Simulation summary

According to LC-ωPBE-D3(BJ)/SMD//B3LYP-D4, Si–O bond cleavage in Si(OH)3-OZr(OH)3 (zirconium silicate cluster model) by HF in aqueous solution (1 M etchant, 3 more waters treated explicitly, associative channel) (remark: this method missed its lab check; includes the metal's uptake of water; the metal may hold too few waters; forms with a further bridge, which can be much lower, were left out) has a relative Gibbs energy of the pre-reactive complex (25 °C, separated reactants as zero) of -50.4 kJ mol⁻¹, a free energy of TS1 (Si–F formation with H transfer) relative to the isolated reactants at 25 °C of 16.9 kJ mol⁻¹, a ΔG(separated reactants → intermediate adduct) at 25 °C of -26.1 kJ mol⁻¹, a G(TS2) − G(separated reactants) for the Si–O bond-breaking step at 25 °C of -2.2 kJ mol⁻¹ and a product-complex free energy at 25 °C, referenced to the free reactants of -22.2 kJ mol⁻¹.
At the r2SCAN+rVV10 level, a vacancy of Li at the 180° domain wall on (11-20) in R3c LiNbO3 (Y-wall, charge state -1, defect site (0.25, 0.25, 0.25) in rhombohedral coordinates of the non-polar reference structure, 82 Å² wall area per defect) (remark: not checked against measurements; uncorrected for its images' field, which can attract the wall) shows a binding energy of the defect to the domain wall, positive for attraction of 0.107 eV and an absolute difference in defect energy between the two domains of 0.001 eV.
According to r2SCAN on r2SCAN+rVV10 geometries, a surface Hf atom (bonded to 6 O, and to Cl of the adsorbate; 1.1 Å below the adsorbate-free surface's top heavy atom) beside the adsorbed product of the step O-H* + TaCl5 → O-TaCl4* + HCl on OH-terminated m-HfO2(001) (7.6 bridging OH nm⁻²) (surface concentration Γ = 0.95 nm⁻²) (remark: the product may have lower forms) has an initial-state Bader charge of Hf (no core hole) of 2.65 e and a final-state partial charge on Hf from Bader analysis, including the charge of the core hole of 2.78 e.
According to PBEsol + Landauer transport, the contact between (111)-oriented fcc Cu and (0001)-oriented hcp Ru with an interlayer of 6.8 O atoms per nm² (stacking from bottom to top, 13:12 coincidence cell, strain ≤ 1.4%, close-packed rows rotated by 16° from one crystal to the next) (remark: the same calculation in r2SCAN missed its lab check on sharp joins of pure metals; an idealized interface; a lower structure may exist) has an AR of 1.30 fΩ m², a mean electron reflectance for upward incidence from the lower Cu of 55.9 %, a mean reflection coefficient for electrons arriving from the top Ru layer of 71.5 % and a Landauer–Büttiker conductance per unit area of 0.4894 ×10¹⁵ S/m².
According to HSE06 on r2SCAN geometries, an In atom (bonded to 5 O; to 6 O without the defect; 2.63 Å from the defect) at an O vacancy (charge 0; the missing O was bonded to 3 In; nearest metals In at 1.7 Å, In at 2.0 Å, In at 2.6 Å, Zn at 3.3 Å and In at 3.6 Å) in amorphous In-Ga-Zn-O (In:Ga:Zn = 3:1:1) (remark: such values missed their lab check, which had only other elements; a learned potential made the glass) has a C_Q(¹¹⁵In) of 330 MHz.
At the r2SCAN on HSE06 geometries level, vanadium substituting for Zn in zincite (zinc oxide) (charge +2, spin 1/2, about Cs symmetry, nucleus: O with 1 V at 1.81 Å and 3 Zn at 2.09 to 2.13 Å, 1.81 Å from the atom with the most spin, mean of 2 alike) shows a ¹⁷O C_Q of 1.19 MHz and a spin-up minus spin-down electron count in the atom's Voronoi cell of 0.010 electrons.
According to DD-PBE0 on r2SCAN geometries, Tl interstitial in a-Si3N4 (net charge +1, Fermi energy at midgap, cell average over ground-state sites) (remark: not checked against measurements; a learned potential made the glass; the guest binds to a flaw of the glass in some cells; the glass settled further in some cells) has a formation energy with μ_Tl set to the energy of an isolated Tl atom of -0.38 eV.
At the r²SCAN level, an H atom (neighbours Zn at 1.61 Å (which has 3 O), Zn at 1.76 Å (4 O); nearest O at 2.67 and 2.73 Å; H at 1.84 Å) at an O vacancy holding two H (charge +1; as two H on metals; the missing O was bonded to 2 In and 2 Zn; nearest metals Zn at 1.8 Å, Zn at 2.4 Å, In at 2.5 Å, In at 2.6 Å and Zn at 2.7 Å) in a-In-Zn-O (cation ratio In:Zn = 1:3) (remark: a learned potential made the glass; the structure isn't a minimum in HSE06; this form is never the stable one in HSE06) shows an isotropic hyperfine coupling a_iso(¹H) of 168 MHz, a smallest-magnitude eigenvalue of the ¹H hyperfine matrix of 166 MHz, a ¹H hyperfine coupling tensor principal component (intermediate in magnitude) of 166 MHz and a principal ¹H hyperfine coupling constant of greatest magnitude of 171 MHz.
According to HSE06 (relaxed in HSE06), H interstitial in amorphous In-Ga-O (In:Ga = 1:2) (average of all samples) (remark: a learned potential made the glass; the activation energy is too high, to judge by measurements) has a macroscopic migration barrier, highest saddle on the easiest long-range path minus deepest-site energy, q = +1 of 1.41 eV.
According to r2SCAN+rVV10//rev-vdW-DF2, ring ligand detachment from adsorbed Ir(cyclo[C(CHCH3)CHCHCHCH]) to form Ir* and cyclo[C(CHCH3)CHCHCHCH]* on the mixed Al–Ir termination of IrAl(110) (remark: the same calculation in rev-vdW-DF2 missed its lab check; a much lower path may exist) has an activation energy (E_a) relative to the adsorbed reactant state of 1.61 eV.
At the r2SCAN+rVV10 level, Zn-doped m-Hf0.5Zr0.5O2 (P21/c), 3.12 cat% Zn, with 1.56% compensating O vacancies (film constrained in plane to the (111) net of the polar phase, biaxially strained by 0%, own lowest-energy orientation, alloy modeled by one Zr16Hf15ZnO63 SQS) (remark: the monoclinic phase is strongly distorted) shows a mass density ρ of 7.685 g/cm^3 and an effective IR-active phonon frequency of 262 cm-1.
At the r2SCAN+rVV10 level, a 5-layer stack of WSe2 in AbA CaC BcB CaC AbA stacking (stacking listed bottom to top, anions in uppercase) (remark: not checked against measurements) shows an atom-averaged electrostatic potential of layer 5 minus that of layer 4 (counting from the bottom) of -54.7 mV and a number of electrons transferred per unit area from layer 4 to layer 5 above it of 1.50 ×10¹² cm⁻².